r2SCAN+rVV10 predicts that the reaction [C2H4S2]H* + Ru(EtCp)2 → [C2H4S2]Ru(EtCp)* + EtCpH (Ru(EtCp)2 = bis(ethylcyclopentadienyl)ruthenium) at a full inhibitor layer of 1,2-ethanedithiol (bound by ethanedithiol → C2H5S2* + ½ H2; 3.4 per nm²) on clean TiN (100) facet (1.78 nm² cell) (remark: an unconfirmed saddle; other bonds change too; the reference layer relaxed to a lower form) has a q_Bader of the reacting S atom at the transition state of -0.24 e, a q_Bader of the reacting H atom at the transition state of 0.20 e, a q_Bader of the reacting Ru atom at the transition state of 0.68 e and a q_Bader of the reacting C atom at the transition state of -0.12 e.
ωB97M-V//r2SCAN+rVV10 predicts that tetrakis(dimethylamido)hafnium adsorbed on a full inhibitor layer of imidazole (bound by imidazole + OH* → C3H3N2* + H2O; 3.3 per nm²) on amorphous HfO₂ with 6.7 OH/nm² (1.19 nm² cell) (remark: not checked against measurements; one patch of a glass that a learned potential made) has a non-dissociative adsorption energy (negative if bound) of -1.59 eV.
transition-state theory on rev-vdW-DF2//r2SCAN+rVV10 predicts that MoCl5 adsorbed on a full inhibitor layer of (dimethylamino)trimethylsilane (bound by SiMe3(NMe2) + H* → SiC3H9* + C2H7N; 2.5 per nm²) on α-cristobalite SiO₂(101) surface with a single-silanol density of 4.9 nm⁻² (1.63 nm² cell, gas at 10 Pa) (remark: not checked against measurements; with estimated vibrations) has a log10 of the fractional coverage of physisorbed or chemisorbed intact molecules in equilibrium with the gas at 400 °C, not counting reactions of -10.4.